Calculated properties

formula; system; method; remark; result
near-interface carbon interstitial in SiO₂/4H-SiC(1-100); 0.6 Å inward from interface 2 in amorphous SiO₂, bonded to 1 O + 1 Si at q = +2 and to 3 Si at q = -2; HSE06; "one site in one model; this method missed its lab check"; isotropic C-13 HFC of the atom with the most spin, q = -1 65.5 MHz
defect complex of C_O and H near the interface of amorphous Al₂O₃ on amorphous In₃GaZn₂O₈; 5.3 Å deep in a-In₃GaZn₂O₈, measured from interface 1; HSE06; "one site in one model; its depth differs with its charge; this method missed its lab check"; isotropic C-13 HFC of the atom with the most spin, q = +4 75.5 MHz
defect complex of C_O and H near the interface of amorphous HfO₂ on amorphous InGa₃Zn₂O₈; 1.9 Å deep in a-InGa₃Zn₂O₈, measured from interface 1; HSE06; "one site in one model; the passivant doesn't stay bonded at the defect; this method missed its lab check"; isotropic C-13 HFC of the atom with the most spin, q = +4 126.9 MHz
C on O's site with added H near the interface of amorphous HfO2 on amorphous InGaZn4O7; 0.2 Å into the amorphous HfO2 from interface 1; HSE06; "one site in one model; the passivant doesn't stay bonded at the defect; this method missed its lab check"; isotropic C-13 HFC of the atom with the most spin, q = +2 86.3 MHz